Computed values

- interstitial Ga near a-SiO2 on a-InGaZnO4, model 2, 2.3 Å inside a-SiO2 from interface 2, O coordination number 4 (q = +3) and 1 (q = +1): TASK (remark: one site in one model; shallow levels aren't counted; its depth differs with its charge) preferred charge state for a Fermi level at the valence band top of amorphous InGaZnO4 3 e, stable charge state at the CBM of amorphous InGaZnO4 1 e